Calculated properties

* KBiGe2O6 in I-42m: PBEsol E_form -1.56 eV/atom
* CaCuSnO₄ in I4mm, #107: PBE E_form -1.41 eV/atom
* Sc2GaAlO6 in R3: MS2 (remark: doubtful: it includes the strain energy of another functional's geometry) E_form -3.03 eV/atom
* Ti₂CoCu in P4/mmm, #123: PBEsol E_form -0.23 eV/atom
* TiSiO₄ in P6₃, #173: SevenNet-0 (machine-learned potential) E_form -2.96 eV/atom
* ZrPtS2Se2 in P3m1: PBE+D3(BJ) E_form -0.94 eV/atom
* full-Heusler TiRu₂Al: PBEsol E_form -0.74 eV/atom
* ideal β-cristobalite GeO₂ in Fd3̄m, #227: LDA (remark: doubtful: it includes the strain energy of another functional's geometry) E_form -1.66 eV/atom; vs observed: GeO2 (phase not stated): formation enthalpy = -580 kJ/mol, or -2.004 eV/atom (298 K)
* Zn₃HgSe₄ in R3m, #160: PBEsol E_form -0.53 eV/atom
* ZrTi₂N₃ in Immm, #71: PBE E_form -1.70 eV/atom
* Au5As in R32: r²SCAN (remark: doubtful: it includes the strain energy of another functional's geometry) E_form 0.14 eV/atom
* Ba₂BiTaO₆ in P4/mmm, #123: r²SCAN E_form -2.60 eV/atom
* SrAg₂Ge₂ in I4/mmm, #139: r²SCAN+rVV10 (remark: doubtful: it includes the strain energy of another functional's geometry) E_form -0.37 eV/atom
* WSTe in R3m, #160: MACE-MPA-0 (machine-learned potential) (remark: doubtful: it includes the strain energy of another functional's geometry) E_form -0.39 eV/atom
* AgInO₃ in R3m, #160: PBEsol E_form -0.76 eV/atom
* Ta₃VO₁₀ in Amm2, #38: PBEsol E_form -2.66 eV/atom
* Pb₂TiZrO₆ in Fm3̄m, #225: PBE E_form -2.35 eV/atom
* AlCu in P-6m2: PET-OMat-S (machine-learned potential) E_form -0.15 eV/atom; vs observed: AlCu (η2, C2/m): formation enthalpy = -39.9 kJ/mol
* KSi₃VO₉ in P6̄c2, #188: PBE+U E_form -2.91 eV/atom
* BaAg₅ in P6/mmm, #191: PBEsol E_form -0.04 eV/atom
* Sr₄Mg₃CoF₁₆ in Cm, #8: PBE+U E_form -3.84 eV/atom
* HgPb₃STe₃ in Pmm2, #25: PET-OMat-S (machine-learned potential) E_form -0.32 eV/atom
* SnGe3Se4 in Cmmm: SCAN (remark: doubtful: it includes the strain energy of another functional's geometry) E_form -0.20 eV/atom
* WO₃ in P1, #1: rSCAN (remark: doubtful: it includes the strain energy of another functional's geometry) E_form -2.27 eV/atom; vs observed: WO3 (monoclinic, P21/c): formation enthalpy = -842.7 kJ/mol (298 K)
* InGaAlSb₃ in Cc, #9: r²SCAN E_form -0.24 eV/atom
* LiSbS₂ in P4/mmm, #123: PW91 (remark: doubtful: it includes the strain energy of another functional's geometry) E_form -0.65 eV/atom
* Hg2AsI in R-3m: PET-MAD-S 1.6 (machine-learned potential) E_form -0.02 eV/atom
* Au₃Bi in Pmmn, #59: LAK (remark: doubtful: it includes the strain energy of another functional's geometry) E_form 0.13 eV/atom
* Mg₆VMn₆ in C222, #21: PBE E_form 0.37 eV/atom
* TiVSi4 in F222: PBE (remark: doubtful: it includes the strain energy of another functional's geometry) E_form -0.48 eV/atom
* Ni₆CdAlC₂ in P4/mmm, #123: PBE E_form -0.14 eV/atom
* Zn₂AsBr in R3m, #160: PBE+rVV10L E_form -0.39 eV/atom